Sc4MnRuIn2 in P4/mmm, (112) surface by r²SCAN => workfunction 3.83 eV
Ta₂Sc₂N in P4/nmm, #129 by r²SCAN => enthalpy of formation -0.83 eV per atom